First-principles data

nickel manganese chloride NiMnCl6 (space group R-3) by r2SCAN+U+rVV10 → maximum local magnetic moment 3.34 μB, net magnetization 0.36 T, energy of the lowest non-ferromagnetic order relative to the ferromagnetic state 9 meV per magnetic atom